First-principles data

Compound; Case; Theory; Remark; Result
clean NiSi(010) slab (Miller indices referred to the Pnma cell with b shortest); "surface Si atom (bonded to 4 Ni and Si, and to O of the adsorbate; 0.1 Å above the adsorbate-free surface's top heavy atom) beside intact adsorbed acetic acid, areal coverage of 0.89 per square nanometer"; PBEsol ΔSCF on r2SCAN+rVV10 geometries; "its lab check passed, but had no case like this; the thin slab distorts; the surface is metastable, as it has a lower form; at best metastable, as a reacted form is lower"; "Si 2p3/2 core-level binding energy relative to E_F (calibrated against one experimental peak) 100.03 eV; Si 2p3/2 CLS relative to the substrate component 0.26 eV"
bare Si(100), with buckled dimers (p(2×2)); "surface Si atom (bonded to 3 Si, and to Si of the adsorbate; 0.4 Å below the adsorbate-free surface's top heavy atom) beside reacted SiH2I2 (split into H2ISi (on Si) and I (on Si)), coverage 0.85 per nm²"; PBEsol ΔSCF on r2SCAN+rVV10 geometries; "its lab check passed, but had no case like this; other products may be lower"; "Si 2p3/2 core-electron binding energy (CEBE) from the adsorbate-free substrate's vacuum level on a scale anchored to one measured line 104.70 eV; Si 2p3/2 CLS relative to the substrate component 0.36 eV"
dried a-SiO2 slab with a free OH coverage of 1.4 nm⁻² and strained Si exposed at the surface; "surface Si atom (bonded to 3 O, and to O of the adsorbate; 1.0 Å below the adsorbate-free surface's top heavy atom) beside reacted acetic acid (split into C2H3O2 (on Si) and H (on O)), areal coverage of 0.69 per square nanometer"; HSE06 ΔSCF on r2SCAN+rVV10 geometries; "its lab check passed, but had no case like this; one small patch, and a learned potential made the glass; the surface is metastable, as it has a lower form; other products may be lower"; "Si 2p3/2 core-electron binding energy (CEBE) from the adsorbate-free substrate's vacuum level on a scale anchored to one measured line 109.65 eV; Si 2p3/2 CLS relative to the substrate component 0.80 eV"
CoSi2(111) without adsorbates, its outer trilayer consisting of one Co plane between two Si planes; "surface Si atom (bonded to 3 Co and 2 Si, and to N of the adsorbate; 0.1 Å above the adsorbate-free surface's top heavy atom) beside reacted SiH3(NMe2) (split into C2H8NSi (on Co and Si) and H (on Co and Si)), areal coverage of 0.91 per square nanometer"; RPBE ΔSCF on r2SCAN+rVV10 geometries; "its lab check passed, but had no case like this; other products may be lower"; "Si 2p3/2 core-level binding energy relative to E_F (calibrated against one experimental peak) 99.63 eV; Si 2p3/2 CLS relative to the substrate component 0.13 eV"
clean (110) surface of tungsten; Si atom (bonded to 4 F, and to W of the surface) of intact adsorbed SiF4, areal coverage of 0.88 per square nanometer; RPBE ΔSCF on r2SCAN+rVV10 geometries; "its lab check passed, but had no case like this; partly dissociated, with a bond stretched by over 18%; at best metastable, as a reacted form is lower"; Si 2p3/2 core-level binding energy relative to E_F (calibrated against one experimental peak) 101.89 eV
clean β-Si3N4(0001) slab; "surface Si atom (bonded to 3 N; 0.5 Å below the surface's top heavy atom; one of 9 alike)"; PBEsol ΔSCF on r2SCAN+rVV10 geometries; "its lab check passed, but had no case like this; the surface is metastable, as it has a lower form; less sure, as electrons probably drifted into a level that the hole pulls down"; "Si 2p3/2 core-electron binding energy (CEBE) relative to vacuum after calibration to a single measured line 107.14 eV; Si 2p3/2 CLS relative to the substrate component 0.41 eV"
bare Ge(100), with buckled dimers (p(2×2)); "Si atom (in Cl2HSi; bonded to H and 2 Cl, and to Ge of the surface) of reacted SiHCl3 (split into Cl2HSi (on Ge) and Cl (on Ge)), coverage 0.78 per nm²"; r2SCAN ΔSCF on r2SCAN+rVV10 geometries; "its lab check passed, but had no case like this; other products may be lower"; Si 2p3/2 core-electron binding energy (CEBE) from the adsorbate-free substrate's vacuum level on a scale anchored to one measured line 106.49 eV
Mo(110) surface with a 1/2 ML (2×1) oxygen overlayer in threefold sites; Si atom (bonded to 3 H, and to 2 Mo of the surface) of intact adsorbed Si2H6, areal coverage of 0.89 per square nanometer; PBEsol ΔSCF on r2SCAN+rVV10 geometries; "its lab check passed, but had no case like this; partly dissociated, with a bond stretched by over 18%"; Si 2p3/2 core-level binding energy relative to E_F (calibrated against one experimental peak) 99.49 eV
(100) surface of Si0.5Ge0.5 with each dimer capped by OH at silicon and H at germanium, the groups alternating sides along the row; "surface Si atom (bonded to O and 2 Ge, and to O of the adsorbate; 1.2 Å below the adsorbate-free surface's top heavy atom) beside reacted O3 (split into 3 × O (on Si)), areal coverage of 0.82 per square nanometer"; r2SCAN ΔSCF on r2SCAN+rVV10 geometries; "one random arrangement of the alloy; other products may be lower"; "Si 2p3/2 core-electron binding energy (CEBE) from the adsorbate-free substrate's vacuum level on a scale anchored to one measured line 105.34 eV; Si 2p3/2 CLS relative to the substrate component 1.70 eV; initial-state term of ΔE_B(Si 2p3/2) relative to the substrate line 0.92 eV; Si 2p3/2 final-state shift vs. the substrate line 0.78 eV"
TiSi2(001) (Strukturbericht C54, clean surface); "surface Si atom (bonded to 4 Ti and Si, and to In of the adsorbate; level with the adsorbate-free surface's top heavy atom; one of 2 alike) beside intact adsorbed InMe3, areal coverage of 0.64 per square nanometer"; r2SCAN ΔSCF on r2SCAN+rVV10 geometries; "its lab check passed, but had no case like this; the thin slab distorts; the surface is metastable, as it has a lower form; at best metastable, as a reacted form is lower"; "Si 2p3/2 core-level binding energy relative to E_F (calibrated against one experimental peak) 99.17 eV; Si 2p3/2 CLS relative to the substrate component 0.20 eV; initial-state term of ΔE_B(Si 2p3/2) relative to the substrate line 0.40 eV; Si 2p3/2 final-state shift vs. the substrate line -0.20 eV"
clean RuAl(110); "Si atom (in C6H15NSi; bonded to H and N, and to 2 Ru and Al of the surface) of reacted SiH3(NiPr2) (split into C6H15NSi (on Al and Ru) and 2 × H (on Ru)), areal coverage of 1.00 per square nanometer"; PBEsol ΔSCF on r2SCAN+rVV10 geometries; "its lab check passed, but had no case like this; other products may be lower"; Si 2p3/2 core-level binding energy relative to E_F (calibrated against one experimental peak) 99.84 eV
clean (111) surface of iridium; Si atom (bonded to 4 O) of intact adsorbed Si(OEt)4, areal coverage of 0.98 per square nanometer; RPBE ΔSCF on r2SCAN+rVV10 geometries; its lab check passed, but had no case like this; Si 2p3/2 core-level binding energy relative to E_F (calibrated against one experimental peak) 102.43 eV
gaseous aminotrimethylsilane (SiMe3(NH2)); Si atom (bonded to N and 3 C), isolated molecule; r2SCAN ΔSCF on r2SCAN+rVV10 geometries; -; "Si 2p3/2 core-electron binding energy (CEBE) relative to vacuum after calibration to a single measured line 106.03 eV; Si 2p3/2 core-level shift with respect to Si bound to 4 H atoms in gaseous SiH4 -1.07 eV; Si 2p3/2 binding-energy shift excluding final-state relaxation, relative to Si coordinated to 4 H in gaseous SiH4 -0.61 eV; final-state effect on the Si 2p3/2 core-electron binding energy shift from Si bonded to 4 H in gaseous SiH4 -0.46 eV"
hydroxylated monoclinic HfO2(-111), with 2.3 terminal OH and 2.3 bridging OH per nm²; Si atom (bonded to 3 Cl and Si) of intact adsorbed Si2Cl6, coverage 0.76 per nm²; PBEsol ΔSCF on r2SCAN+rVV10 geometries; "its lab check passed, but had no case like this; partly dissociated, with a bond stretched by over 18%; at best metastable, as a reacted form is lower"; Si 2p3/2 core-electron binding energy (CEBE) from the adsorbate-free substrate's vacuum level on a scale anchored to one measured line 106.98 eV
amorphous Al2O3 bearing 7.2 OH groups per square nanometer; "Si atom (in Br3Si; bonded to 3 Br, and to O of the surface) of reacted SiBr4 (split into Br3HOSi (with OH from the slab, with no bond to the surface) and Br (on Al)), areal coverage of 0.90 per square nanometer"; HSE06 ΔSCF on r2SCAN+rVV10 geometries; "its lab check passed, but had no case like this; one small patch, and a learned potential made the glass; the surface is metastable, as it has a lower form; other products may be lower"; Si 2p3/2 core-electron binding energy (CEBE) from the adsorbate-free substrate's vacuum level on a scale anchored to one measured line 108.24 eV
clean (0001) surface of cobalt; Si atom (bonded to 2 N and 2 C) of intact adsorbed SiMe2(NMe2)2, areal coverage of 1.19 per square nanometer; PBEsol ΔSCF on r2SCAN+rVV10 geometries; "its lab check passed, but had no case like this; the hole is probably overscreened in this small cell"; Si 2p3/2 core-level binding energy relative to E_F (calibrated against one experimental peak) 101.69 eV
gaseous dichlorodimethylsilane (SiMe2Cl2); Si atom (bonded to 2 C and 2 Cl), in the isolated-molecule limit; RPBE ΔSCF on r2SCAN+rVV10 geometries; -; "Si 2p3/2 core-electron binding energy (CEBE) relative to vacuum after calibration to a single measured line 107.90 eV; Si 2p3/2 core-level shift with respect to Si bound to 4 H atoms in gaseous SiH4 0.80 eV"
gaseous (di-sec-butylamino)silane (SiH3(NsBu2)); Si atom (bonded to 3 H and N), in the isolated-molecule limit; r2SCAN ΔSCF on r2SCAN+rVV10 geometries; -; "Si 2p3/2 core-electron binding energy (CEBE) relative to vacuum after calibration to a single measured line 106.34 eV; Si 2p3/2 core-level shift with respect to Si bound to 4 H atoms in gaseous SiH4 -0.76 eV; Si 2p3/2 binding-energy shift excluding final-state relaxation, relative to Si coordinated to 4 H in gaseous SiH4 -0.24 eV; final-state effect on the Si 2p3/2 core-electron binding energy shift from Si bonded to 4 H in gaseous SiH4 -0.52 eV"
clean NiAl(110); "Si atom (in Cl3Si; bonded to 3 Cl, and to Ni of the surface) of reacted SiCl4 (split into Cl3Si (on Al and Ni) and Cl (on Al and Ni)), areal coverage of 1.08 per square nanometer"; RPBE ΔSCF on r2SCAN+rVV10 geometries; "its lab check passed, but had no case like this; other products may be lower"; Si 2p3/2 core-level binding energy relative to E_F (calibrated against one experimental peak) 101.54 eV